coincidence interface of Al3Sc(111) with Ru(0001), 3:13 lattice match, 16.1° rotation, strains of 2.7% and 2.7% in Ru by DFT-r2SCAN (remark: not checked against measurements; an idealized interface) => W_cl inside Al3Sc (interfacial Al3Sc layer stays attached) 2.54 J m⁻²